{"formula": "tetragonal ordered Si1.5Ge0.5C", "sg": "#119", "xc": "PET-MAD-S 1.6 (machine-learned potential)", "lowest zone-center optical phonon frequency (negative if imaginary) [1/cm]": 162.3}